Simulation summary

alpha-quartz SiO2(0001) carrying 9.7 geminal silanols per square nanometre, band of the O-H stretch of hydrogen-bonded OH bonded to Si (3 modes per cell) at the reacting site after the step O-H* + HfCl4 → O-HfCl3* + HCl, A_cell = 1.4 nm² / rev-vdW-DF2 (remark: such values missed their lab check in r2SCAN+rVV10; the product may have lower forms) / harmonic band position averaged over modes with intensities as weights: 3188 cm-1